* second intermediate in the aqueous cleavage of the Si-Sb bond of SiH2(OH)-SbH2 (a cluster model of antimony-doped silicon) by HF2⁻, 3 further explicit waters, etchant at 1 mol/L, associative path; at this point: with the bond broken and a new group on the center: B3LYP-D4/C-PCM Si-Sb distance (bond to the leaving group) 4.137 Å, Si-F distance (new bond) 1.631 Å, angle between the new bond and the bond to the leaving group 155 degrees